{"formula": "intermetallic Sc10MnRu", "sg": "P-1, No. 2", "xc": "MACE-MPA-0 (machine-learned potential)", "lowest zone-center optical phonon frequency (negative if imaginary) [cm⁻¹]": 96.62}
{"formula": "rock salt TlCl", "case": "+2% biaxial strain in the (110) plane, other dimensions held", "xc": "PBEsol", "lowest zone-center optical phonon frequency (negative if imaginary) [cm⁻¹]": 58.02, "one-third of the trace of the high-frequency dielectric tensor": 4.447, "directionally averaged long-wavelength refractive index": 2.109, "measured": "unstrained TlCl (CsCl type, Pm-3m): electronic permittivity = 5.1 (infrared reflectivity oscillator fit); unstrained TlCl (Pm-3m): refractive index = 2.198 (at 750 nm, 298 K)"}
{"formula": "YCu2Al3", "sg": "P6/mmm", "xc": "PBEsol", "lowest zone-center optical phonon frequency (negative if imaginary) [cm⁻¹]": 123.9}
{"formula": "hcp Cu", "sg": "P63/mmc, No. 194", "case": "+3% biaxial strain in the (0001) plane", "xc": "GFN1-xTB (tight binding)", "lowest zone-center optical phonon frequency (negative if imaginary) [cm⁻¹]": 74.70}